DFT results

- Mg2H3(BH4) (R-3m): r2SCAN formation energy -0.19 eV/atom
- Ta2CN (P6_3/mmc): r2SCAN volume 11.1 Å³/atom
- Fe4IrP (P-3m1): r2SCAN net magnetic moment 1.84 μB/atom
- Tl2HgSnTe4 (I-42m): r2SCAN density 7.58 g/cm³, energy above competing phases -6 meV/atom, cohesive energy 2.42 eV/atom
- K3Ta3O6(BO3)2 (P-62m): PBE net magnetic moment 0.00 μB/atom
- Co3Fe4AlO12 (R3c): r²SCAN+U density 5.51 g/cm³, energy above competing phases 57 meV/atom
- NaSn2As2 (R-3m): rev-vdW-DF2 formation energy -0.28 eV/atom
- Li3MnN2 (Ibam): r2SCAN net magnetic moment 0.17 μB/atom